1. HfWO5 (C2/m, #12), Cm configuration, 71% heteroatomic pairs: DFT-PBEsol density 7.479 g/cm³, mean distance to the nearest neighbour 1.887 Å, lattice constant a 7.711 Å, lattice constant b 7.798 Å, lattice constant c 6.831 Å, β of the conventional cell 107.0 °
2. CoMoS2Se2 (Cm): rev-vdW-DF2 density 5.748 g/cm³, mean distance to the nearest neighbour 2.337 Å, lattice constant a 12.09 Å, lattice constant b 3.143 Å, lattice constant c 5.800 Å, β of the conventional cell 98.87 °
3. Ba3Bi2O6 (I4/mmm, #139): DFT-PBEsol density 7.375 g/cm³, mean distance to the nearest neighbour 2.306 Å, lattice constant a 4.550 Å, mean distance from the Bi site to its 5 nearest neighbours 2.240 Å
4. InB7N6P2 (Cm, #8), under 1.5 GPa: PBE+D3(BJ) density 3.337 g/cm³, mean distance to the nearest neighbour 1.561 Å, mean distance from the In site to its 3 nearest neighbours 2.137 Å